{"formula": "orthorhombic Sr2PdO3", "sg": "No. 71", "xc": "r2SCAN meta-GGA", "r2SCAN high-frequency relative permittivity": 5.08}
{"formula": "cubic Co3ZnC", "sg": "No. 221", "xc": "r2SCAN meta-GGA", "calculated band-gap energy [eV]": 0.00}